Calculated properties

formula; symmetry; case; functional; remark; result
Y3GeC; Cmcm; -; mBEEF; -; density of states within about 0.4 eV of the Fermi level 0.663 states/eV per atom
palladium nickel boride PdNi3B2; Fmm2; neutral missing palladium atom, supercell size: 36 atoms; PBEsol; -; density of states within about 0.4 eV of the Fermi level 0.614 states/eV per atom
Ta4Ga2C; Pbam; -; GAM; -; density of states within about 0.4 eV of the Fermi level 0.443 states/eV per atom
ScTaRuIr; F-43m; neutral Ru-on-Sc antisite, 32-atom cell; OFR2; -; density of states within about 0.4 eV of the Fermi level 0.686 states/eV per atom
silver aluminum telluride Ag2AlTe3; Cc; chlorine replacing tellurium (site 3 of 3), sublattice concentration 1/18; HSE06; -; density of states within about 0.4 eV of the Fermi level 0.385 states/eV per atom
CaCuO2; Cmmm; -; SCAN+rVV10; -; density of states within about 0.4 eV of the Fermi level 0.265 states/eV per atom
rhodium indium phosphide Rh2InP; Pmmn; neutral missing indium atom, supercell size: 32 atoms; HSE06; -; density of states within about 0.4 eV of the Fermi level 0.281 states/eV per atom
ScRhNiZn; F-43m; Fe substituting for Ni, 1 in 8; HSEsol; -; density of states within about 0.4 eV of the Fermi level 0.223 states/eV per atom
Ta3Nb5As3P5; P1; germanium replacing phosphorus (next to 6 Nb), sublattice concentration 1/10; HSE06; -; density of states within about 0.4 eV of the Fermi level 0.187 states/eV per atom
barium scandium titanium oxide Ba3ScTi2O9; P-3m1; neutral nitrogen interstitial defect, supercell size: 30 atoms; SOGGA; -; "density of states within about 0.4 eV of the Fermi level 0.017 states/eV per atom; net spin moment of the cell 1 μB; largest spin moment on one atom 0.399 μB"
iron cobalt silicide Fe2Co5Si; Pbam; -; LDA; -; "density of states within about 0.4 eV of the Fermi level 0.946 states/eV per atom; spin polarisation near the Fermi level -24.86 %; largest spin moment on one atom 2.510 μB"
tin germanide Sn2Ge5; P-1; -; r2SCAN+D3(BJ)+SOC; -; density of states within about 0.4 eV of the Fermi level 0.057 states/eV per atom
Fr8Pd4SbAs3; Imm2; -; PBEsol; -; "density of states within about 0.4 eV of the Fermi level 0.598 states/eV per atom; energy of mixing from Fr2PdAs and Fr2PdSb in the Amm2 structure -6.343 meV/atom"
TaPt2SSe5; Cm; neutral Se vacancy (site 1 of 5), 36-atom cell; r2SCAN+rVV10; doubtful: the average over energy may be far from the value at the Fermi level itself, and can even change the other way; density of states within about 0.4 eV of the Fermi level 0.258 states/eV per atom
U3Bi4; I-43d; Sn substituting for Bi, 12.5% Sn; LDA; -; "density of states within about 0.4 eV of the Fermi level 2.966 states/eV per atom; spin polarisation near the Fermi level 77.31 %; net spin moment of the cell 11.92 μB; largest spin moment on one atom 1.866 μB"
ScMnNi4 intermetallic; F-43m; copper replacing nickel, sublattice concentration 1/16; HSE06; -; "density of states within about 0.4 eV of the Fermi level 0.462 states/eV per atom; spin polarisation near the Fermi level -38.14 %; net spin moment of the cell 22.5 μB; largest spin moment on one atom 4.342 μB"
niobium boride Nb3B4; C2/m; sodium replacing niobium (12-fold site), sublattice concentration 1/15; PBEsol; -; density of states within about 0.4 eV of the Fermi level 0.225 states/eV per atom
molybdenum manganese gallium carbide MoMnGaC; P6_3mc; neutral missing molybdenum atom, supercell size: 32 atoms; r2SCAN+rVV10; -; "density of states within about 0.4 eV of the Fermi level 0.391 states/eV per atom; spin polarisation near the Fermi level -31.07 %; net spin moment of the cell 18.05 μB; largest spin moment on one atom 2.646 μB"
nickel aluminum oxide Ni2AlO4; I4_1/amd; neutral missing nickel atom, supercell size: 28 atoms; HSE06; -; "density of states within about 0.4 eV of the Fermi level 0.034 states/eV per atom; spin polarisation near the Fermi level 97.64 %; net spin moment of the cell 8 μB; largest spin moment on one atom 1.723 μB"
Co3Ni2Cu5 intermetallic; P3m1; iron replacing copper (site 1 of 5), with 5% iron; PBEsol; -; "density of states within about 0.4 eV of the Fermi level 0.822 states/eV per atom; spin polarisation near the Fermi level -53.88 %; net spin moment of the cell 26.26 μB; largest spin moment on one atom 2.542 μB"
TaNi5; F-43m; Cu substituting for Ni (16-fold site), 1 in 20; LDA; -; density of states within about 0.4 eV of the Fermi level 0.789 states/eV per atom
rocksalt ScN; Fm-3m; hafnium replacing scandium, with 6.25% hafnium; PBEsol; -; density of states within about 0.4 eV of the Fermi level 0.071 states/eV per atom
Mo3Cr intermetallic; P4/mmm; tungsten replacing molybdenum (14-fold site), sublattice concentration 1/24; OFR2; -; density of states within about 0.4 eV of the Fermi level 0.705 states/eV per atom
Nb2Pt2S7Br; Cm; close pair; HISS; doubtful: the average over energy may be far from the value at the Fermi level itself, and can even change the other way; density of states within about 0.4 eV of the Fermi level 0.231 states/eV per atom